Task: estimate the a collision-limit estimate on PBE0-D3(BJ) with Lindemann falloff result for the gas-phase reaction Al(N(CH3)2)2(hfac) → Al(N(CH3)2)(hfac) + N(CH3)2 (hfac: hexafluoroacetylacetonate) (remark: not checked against measurements).
Answer: log10 of the upper limit to the rate constant in s⁻¹ at 300 °C in 100 Pa of N2 -5.5

Q: What does a collision-limit estimate on ωB97M-V//PBE0-D3(BJ) with Lindemann falloff give for the gas-phase reaction CH3CH2CHCH2 → CH2CHCH2 + CH3 (remark: not checked against measurements)?
A: The log10 of the upper limit to the rate constant in s⁻¹ at 300 °C in 100 Pa of N2 is -10.2.

Task: estimate the a collision-limit estimate on ωB97M-V//PBE0-D3(BJ) with Lindemann falloff result for the gas-phase reaction Al(CH3CH(CH3)O)(C2H5)2 → Al(C2H5)2 + CH3CH(CH3)O (remark: not checked against measurements).
Answer: log10 of the upper limit to the rate constant in s⁻¹ at 300 °C in 100 Pa of N2 -25.3

Q: What does a collision-limit estimate on PBE0-D3(BJ) with Lindemann falloff give for the gas-phase reaction CH3NC(CH3)NCO → CH3C(N)NCO + CH3 (remark: not checked against measurements)?
A: The log10 of the upper limit to the rate constant in s⁻¹ at 300 °C in 100 Pa of N2 is -11.2.

Q: What does a collision-limit estimate on ωB97M-V//PBE0-D3(BJ) with Lindemann falloff give for the gas-phase reaction EtCpH → EtCp + H (EtCpH: 1-ethylcyclopentadiene) (remark: not checked against measurements)?
A: The log10 of the upper limit to the rate constant in s⁻¹ at 300 °C in 100 Pa of N2 is -13.6.

Task: estimate the a collision-limit estimate on ωB97M-V//PBE0-D3(BJ) with Lindemann falloff result for the gas-phase reaction Hacac → CH3C(OH)CHCO + CH3 (Hacac: acetylacetone (enol)) (remark: not checked against measurements).
Answer: log10 of the upper limit to the rate constant in s⁻¹ at 300 °C in 100 Pa of N2 -15.7

Q: What does a collision-limit estimate on PBE0-D3(BJ) with Lindemann falloff give for the gas-phase reaction AlH2(iPr-amd) → AlH2 + iPr-amd (iPr-amd: N,N'-diisopropylacetamidinate) (remark: not checked against measurements)?
A: The log10 of the upper limit to the rate constant in s⁻¹ at 300 °C in 100 Pa of N2 is -25.4.

Q: What does a collision-limit estimate on ωB97M(2)//PBE0-D3(BJ) with Lindemann falloff give for the gas-phase reaction Mo(CH2CHCHCH2)3 → Mo(CH2CHCHCH2)2 + CH2CHCHCH2 (remark: not checked against measurements; far from the other functionals; a ground state's spin is unsure; the products need a change of spin)?
A: The log10 of the upper limit to the rate constant in s⁻¹ at 300 °C in 100 Pa of N2 is 2.9.

Task: estimate the a collision-limit estimate on r²SCAN-D4//PBE0-D3(BJ) with Lindemann falloff result for the gas-phase reaction Co(CO)3(NO) → Co(CO)2(NO) + CO (remark: not checked against measurements; the program warned about an electronic state).
Answer: log10 of the upper limit to the rate constant in s⁻¹ at 300 °C in 100 Pa of N2 0.6

Task: estimate the a collision-limit estimate on ωB97M(2)//PBE0-D3(BJ) with Lindemann falloff result for the gas-phase reaction BH2I → BHI + H (remark: not checked against measurements).
Answer: log10 of the upper limit to the rate constant in s⁻¹ at 300 °C in 100 Pa of N2 -27.5

Q: What does a collision-limit estimate on ωB97M-V//PBE0-D3(BJ) with Lindemann falloff give for the gas-phase reaction vtms → Si(CH3)3 + CH2CH (vtms: vinyltrimethylsilane, SiC5H12) (remark: not checked against measurements)?
A: The log10 of the upper limit to the rate constant in s⁻¹ at 300 °C in 100 Pa of N2 is -19.7.

Task: estimate the a collision-limit estimate on CCSD(T)//PBE0-D3(BJ) with Lindemann falloff result for the gas-phase reaction NbCl4 → NbCl3 + Cl (remark: not checked against measurements).
Answer: log10 of the upper limit to the rate constant in s⁻¹ at 300 °C in 100 Pa of N2 -19.1